[DFT (r2SCAN)] ordered Ge0.3Si0.7 in Imm2, #44, using the Sn3Si7 cell parameters: min. optical phonon freq. at Γ (imag. as negative) = 83.19 cm-1
[PET-OMAD-S (machine-learned potential)] Si5Sn in I-4m2, #119: min. optical phonon freq. at Γ (imag. as negative) = 76.00 cm-1, orientation-averaged phonon thermal conductivity at 300 K = 29.95 W m-1 K-1, κ_L perpendicular to c at 300 K = 35.12 W m-1 K-1, average κ_L at 300 K (isotopically pure) = 31.98 W m-1 K-1
[DFT (r2SCAN)] AgCuHf2 in P4mm, #99: min. optical phonon freq. at Γ (imag. as negative) = 114.5 cm-1
[PET-OMAD-S (machine-learned potential)] AgLiSc2Te4 in I-4, #82: min. optical phonon freq. at Γ (imag. as negative) = 34.52 cm-1
[HISS] L12 Pd3Ti in Pm-3m, #221, (111) in-plane biaxial strain of +1.5%: min. optical phonon freq. at Γ (imag. as negative) = 102.9 cm-1
[MACE-MPA-0 (machine-learned potential)] AsO6SnV in P312, #149 (remark: not the ground state): min. optical phonon freq. at Γ (imag. as negative) = 160.5 cm-1
[vdW-DF2] InO4V in F-43m, #216: min. optical phonon freq. at Γ (imag. as negative) = -83.42 cm-1
[PET-OMAD-S (machine-learned potential)] As7B2Ga2In3 in R3m, #160: min. optical phonon freq. at Γ (imag. as negative) = 28.25 cm-1
[MACE-MPA-0 (machine-learned potential)] Ge2IrMg4Pd in P-6m2, #187: min. optical phonon freq. at Γ (imag. as negative) = 71.79 cm-1
[DFT-PBEsol] SrAl4S7 in C2/c, -2% uniaxial strain along [010]: min. optical phonon freq. at Γ (imag. as negative) = 30.11 cm-1, mean electronic dielectric constant ε_∞ = 4.686, static refractive index n(0) averaged over directions = 2.165
[DFT-PBEsol] C7Hf3Si4 in R3m, #160: min. optical phonon freq. at Γ (imag. as negative) = -31.75 cm-1
[hybrid DFT (HSE06)] moncheite (PtTe2): min. optical phonon freq. at Γ (imag. as negative) = 116.9 cm-1
[N12] ordered LiMg0.5Zn0.5H3 in R3, #146, pressure: 6 GPa: min. optical phonon freq. at Γ (imag. as negative) = 157.0 cm-1, mean electronic dielectric constant ε_∞ = 4.855, static refractive index n(0) averaged over directions = 2.203, refractive index difference n_e − n_o = 0.028
[HSE06+D3(BJ)] BrNTi in R-3m, #166, [11-20] axis strained by -3%, remaining dimensions unchanged: min. optical phonon freq. at Γ (imag. as negative) = 88.78 cm-1
[HSE06+D3(BJ)] HfIN in P4/nmm, #129, using the ThNI cell parameters: min. optical phonon freq. at Γ (imag. as negative) = -65.72 cm-1
[DFT-PBEsol] ordered CdGeAs0.5PSb0.5 in C2, #5: min. optical phonon freq. at Γ (imag. as negative) = 44.72 cm-1
[PET-OMAD-S (machine-learned potential)] MgTiGa2 in P4/mmm, +1.6% uniaxial strain along [001], other dimensions held: min. optical phonon freq. at Γ (imag. as negative) = 141.4 cm-1
[DFT-PBEsol] CsLaTe2 in R3m, #160: min. optical phonon freq. at Γ (imag. as negative) = 49.35 cm-1, mean electronic dielectric constant ε_∞ = 6.307, orientation-averaged phonon thermal conductivity at 300 K = 1.373 W m-1 K-1, κ_L perpendicular to c at 300 K = 1.571 W m-1 K-1, κ_L,c(300 K) = 0.980 W m-1 K-1, average κ_L at 300 K (isotopically pure) = 1.377 W m-1 K-1
[PET-OMat-S (machine-learned potential)] L12 Al3Zr in Pm-3m, #221, using the ZrPt3 cell parameters: min. optical phonon freq. at Γ (imag. as negative) = 221.0 cm-1
[hybrid DFT (HSE06)] SrLaAu2P2 in P-3m1, -2.4% uniaxial strain along [11-20]: min. optical phonon freq. at Γ (imag. as negative) = 65.02 cm-1
[DFT (LDA)] CuNb2Sb3 in P-4m2, #115: min. optical phonon freq. at Γ (imag. as negative) = 91.93 cm-1
[SevenNet-l3i5 (machine-learned potential)] Fe3CoMn2 in P4/mmm, at 2.5 GPa: min. optical phonon freq. at Γ (imag. as negative) = 84.24 cm-1
[DFT-PBEsol] Pb3SnSeTe3 in P4/mmm, +3% biaxial strain in the (001) plane, other dimensions held: min. optical phonon freq. at Γ (imag. as negative) = -58.40 cm-1
[SevenNet-0 (machine-learned potential)] CoGeZr2 in P21/m, #11: min. optical phonon freq. at Γ (imag. as negative) = 81.10 cm-1
[hybrid DFT (HSE06)] SiGe in P3m1, at 3 GPa: min. optical phonon freq. at Γ (imag. as negative) = 61.11 cm-1
[hybrid DFT (HSE06)] marcasite-type N2Ru, pressure: 3 GPa: min. optical phonon freq. at Γ (imag. as negative) = 155.9 cm-1
[DFT (r2SCAN)] CuPdSnZn in I-4m2, #119: min. optical phonon freq. at Γ (imag. as negative) = 97.69 cm-1, ρ_ph(300 K) in the ab plane = 10.14 μΩ cm, phonon-limited resistivity along the c axis at 300 K = 19.66 μΩ cm, electron-phonon coupling constant λ = 0.332, mean free path of electrons at 300 K = 12.28 nm
[PET-OMAD-S+D3(BJ) (machine-learned potential)] K2CdSnS4 in C2: min. optical phonon freq. at Γ (imag. as negative) = 51.09 cm-1
[hybrid DFT (HSE06)] AuLaSn in P63mc, #186: min. optical phonon freq. at Γ (imag. as negative) = 53.76 cm-1
[DFT (LDA)] LiCa2NS in P4/mmm: min. optical phonon freq. at Γ (imag. as negative) = 88.26 cm-1
[DFT (r2SCAN)] Al2Fe3Si in P-3m1, #164: min. optical phonon freq. at Γ (imag. as negative) = 197.5 cm-1
[rVV10] Cd2ClI5Mn in Cm, #8: min. optical phonon freq. at Γ (imag. as negative) = 31.38 cm-1